Calculated properties

With GGA-PBEsol, we obtain for orthorhombic ordered Hg0.25Zn0.75Se0.25Te0.75 [Pmm2] (+1.12% shear strain between [100] and [010]) a theoretical direct band gap of 0.351 eV.